| Formula | System | Theory | Remark | Result |
|---|---|---|---|---|
| glassy Ga<sub>2</sub>O<sub>3</sub> | Ga atom (with a share of the trapped electrons; neighbours O at 1.90, 1.93 and 1.96 Å; nearest metal Ga at 2.43 Å; 1.86 Å from the defect) at an O vacancy holding one H (charge -1; as H on metal; the missing O was bonded to 3 Ga; nearest metals Ga at 1.9 Å, Ga at 1.9 Å, Ga at 2.0 Å, Ga at 2.6 Å and Ga at 3.2 Å) | HSE06 on r2SCAN geometries | such values missed their lab check; a learned potential made the glass; metals trap two of the electrons | nuclear quadrupole coupling constant C_Q of ⁷¹Ga -33.8 MHz; quadrupolar asymmetry parameter η<sub>Q</sub> 0.36 |
| amorphous InGaZnO4 of low density (5.53 g/cm³) | Ga atom (bonded to 4 O; 3.26 Å from the defect) at interstitial H (charge +1; as a hydroxyl; nearest metals In at 2.7 Å, In at 2.8 Å, In at 3.0 Å, Ga at 3.2 Å and Ga at 3.3 Å) | HSE06 on r2SCAN geometries | such values missed their lab check; a learned potential made the glass; includes a lasting rearrangement of the glass | nuclear quadrupole coupling constant C_Q of ⁷¹Ga 18.0 MHz |
| amorphous InGaO_x (In/Ga = 1/1) | Ga atom (bonded to 5 O at 1.85 to 2.12 Å), quenched sample no. 6, free of defects | r2SCAN with semicore states | such values missed their lab check; a learned potential made the glass | nuclear quadrupole coupling constant C_Q of ⁷¹Ga -32.3 MHz |
| amorphous GaZnO_x (Ga/Zn = 2/1) | Ga atom (bonded to 4 O; 3.73 Å from the defect) at an O vacancy holding one H (charge -1; as H on metal; the missing O was bonded to 3 Ga; nearest metals Ga at 1.2 Å, Ga at 1.8 Å, Ga at 2.8 Å, Ga at 2.9 Å and Zn at 3.5 Å) | LAK on r2SCAN geometries | such values missed their lab check; a learned potential made the glass; metals trap two of the electrons; the sign means little, as η is near 1 | nuclear quadrupole coupling constant C_Q of ⁷¹Ga 11.3 MHz |
| amorphous In-Ga-Zn oxide (In:Ga:Zn = 1:4:1) | Ga atom (bonded to 6 O; 3.85 Å from the defect) at an O vacancy holding two H (charge 0; as two H on metals; the missing O was bonded to 1 In, 1 Ga and 1 Zn; nearest metals Ga at 1.7 Å, Zn at 2.1 Å, In at 2.3 Å, Ga at 3.3 Å and Ga at 3.7 Å) | r²SCAN | such values missed their lab check; a learned potential made the glass | nuclear quadrupole coupling constant C_Q of ⁷¹Ga -26.2 MHz; quadrupolar asymmetry parameter η<sub>Q</sub> 0.12 |
| amorphous In-Ga oxide (In:Ga = 1:5) | Ga atom (bonded to 5 O; 3.42 Å from the defect) at an O vacancy with two H 3.9 and 4.1 Å away (charge 0; as two H on metals; the missing O was bonded to 3 Ga; the metals nearest to the vacant site are Ga at 2.1 Å, Ga at 2.1 Å, Ga at 2.8 Å, Ga at 2.9 Å and Ga at 2.9 Å) | r²SCAN | such values missed their lab check; a learned potential made the glass; includes a lasting rearrangement of the glass | nuclear quadrupole coupling constant C_Q of ⁷¹Ga -13.3 MHz; quadrupolar asymmetry parameter η<sub>Q</sub> 0.65 |
| a-InGaZnO (In:Ga:Zn = 1:2:1) | Ga atom (bonded to 4 O; 3.29 Å from the defect) at interstitial H (charge +1; as a hydroxyl; nearest metals Ga at 2.4 Å, Ga at 2.4 Å, Zn at 2.6 Å, Zn at 2.7 Å and In at 2.8 Å) | HSE06 on r2SCAN geometries | such values missed their lab check; a learned potential made the glass | nuclear quadrupole coupling constant C_Q of ⁷¹Ga -20.6 MHz |
| amorphous Ga-Zn oxide (Ga:Zn = 5:1) | Ga atom (bonded to 4 O at 1.81 to 1.88 Å) (the 2nd highest in coupling of 4 such), defect-free, quenched sample 6 | LAK on r2SCAN geometries | such values missed their lab check; a learned potential made the glass | nuclear quadrupole coupling constant C_Q of ⁷¹Ga 14.2 MHz |
| amorphous In-Ga-Zn oxide (In:Ga:Zn = 1:3:2) | Ga atom (bonded to 4 O; 3.61 Å from the defect) at interstitial H (charge +1; as a hydroxyl; nearest metals Ga at 2.3 Å, Zn at 2.4 Å, Zn at 2.5 Å, Zn at 2.7 Å and Ga at 2.9 Å) | HSE06 on r2SCAN geometries | such values missed their lab check; a learned potential made the glass; includes a lasting rearrangement of the glass | nuclear quadrupole coupling constant C_Q of ⁷¹Ga -6.5 MHz |
| amorphous In-Ga oxide (In:Ga = 1:2) | Ga atom (with a share of the trapped electrons; neighbours O at 1.87, 1.89, 1.96 and 1.98 Å; nearest metal In at 2.71 Å; 1.7 Å from the defect) at an O vacancy (charge 0; the missing O was bonded to 1 In and 2 Ga; nearest metals Ga at 1.7 Å, In at 1.8 Å, Ga at 2.4 Å, Ga at 3.4 Å and Ga at 3.4 Å) | r²SCAN | such values missed their lab check; a learned potential made the glass; it may ionize in a larger cell; the sign means little, as η is near 1 | nuclear quadrupole coupling constant C_Q of ⁷¹Ga 6.5 MHz; quadrupolar asymmetry parameter η<sub>Q</sub> 0.84 |
| a-InGaZnO (In:Ga:Zn = 2:3:1) | Ga atom (bonded to 4 O; 3.65 Å from the defect) at an O vacancy (charge +2; the missing O was bonded to 2 Ga and 1 Zn; nearest metals Zn at 2.2 Å, In at 2.5 Å, Ga at 2.7 Å, Ga at 3.0 Å and Zn at 3.2 Å) | r²SCAN | such values missed their lab check; a learned potential made the glass | nuclear quadrupole coupling constant C_Q of ⁷¹Ga 5.4 MHz; quadrupolar asymmetry parameter η<sub>Q</sub> 0.77 |
| amorphous In-Ga oxide (In:Ga = 2:1) | Ga atom (bonded to 5 O; 3.35 Å from the defect) at an O vacancy holding two H (charge 0; as two H on metals; the missing O was bonded to 2 In and 2 Ga; nearest metals Ga at 2.0 Å, Ga at 2.0 Å, In at 2.6 Å, In at 2.6 Å and Ga at 3.5 Å) | LAK on r2SCAN geometries | such values missed their lab check; a learned potential made the glass | nuclear quadrupole coupling constant C_Q of ⁷¹Ga -23.5 MHz |
| amorphous GaZnO_x (Ga/Zn = 1/1) | Ga atom (bonded to 4 O at 1.83 to 1.85 Å), quenched sample no. 5, free of defects | r2SCAN with semicore states | such values missed their lab check; a learned potential made the glass | nuclear quadrupole coupling constant C_Q of ⁷¹Ga -12.3 MHz |
| amorphous In-Ga-Zn oxide (In:Ga:Zn = 3:1:2) | Ga atom (bonded to 4 O; 3.84 Å from the defect) at an O vacancy (charge +2; the missing O was bonded to 4 In; nearest metals In at 2.3 Å, In at 2.4 Å, In at 2.5 Å, In at 2.6 Å and Ga at 3.5 Å) | HSE06 on r2SCAN geometries | such values missed their lab check; a learned potential made the glass | nuclear quadrupole coupling constant C_Q of ⁷¹Ga 17.2 MHz |
| amorphous In-Ga-Zn oxide (In:Ga:Zn = 1:1:2) | Ga atom (bonded to 4 O; 3.28 Å from the defect) at an O vacancy (charge +2; the missing O was bonded to 1 Ga and 2 Zn; nearest metals Zn at 2.4 Å, Zn at 2.5 Å, Ga at 3.0 Å, Zn at 3.1 Å and Ga at 3.3 Å) | LAK on r2SCAN geometries | such values missed their lab check; a learned potential made the glass | nuclear quadrupole coupling constant C_Q of ⁷¹Ga 7.6 MHz |
| a-InGaZnO (In:Ga:Zn = 3:2:1) | Ga atom (bonded to 5 O at 1.82 to 2.05 Å), quenched sample no. 7, free of defects | r2SCAN with semicore states | such values missed their lab check; a learned potential made the glass | nuclear quadrupole coupling constant C_Q of ⁷¹Ga 11.8 MHz |